Computed values

tin titanium telluride (Sn₂TiTe₆) in C2/m, No. 12
functional: rVV10
mean atomic volume: 31.8 A^3/atom

potassium cadmium tin sulfide (K₂CdSnS₄) in C2, No. 5, +0.8% uniaxial strain along [010]
functional: DFT-PBEsol
mean atomic volume: 28.1 A^3/atom